{"formula": "AlGaMgO4", "sg": "#160", "case": "-1.2% biaxial strain in the (11-20) plane", "xc": "DFT (PBEsol)", "calculated smallest direct gap [eV]": 2.992}
{"formula": "2H-carborundum", "sg": "#186", "case": "-1.5% uniaxial strain along [11-20], other dimensions held", "xc": "PBE0@PBE", "calculated smallest direct gap [eV]": 5.794, "expt.": "unstrained SiC (3C, F-43m): smallest direct gap = 6.0 eV (298 K)"}
{"formula": "rhombohedral perovskite lanthanum aluminum oxide", "case": "-0.8% biaxial strain in the (0001) plane", "xc": "optB88-vdW", "calculated smallest direct gap [eV]": 3.919, "expt.": "unstrained LaAlO3 (perovskite, R-3c): band gap = 5.6 eV"}
{"formula": "Pb2SnTiO6", "sg": "Pmm2", "case": "+4.5% shear strain between [100] and [001]", "xc": "HSE06 hybrid DFT", "calculated smallest direct gap [eV]": 3.098}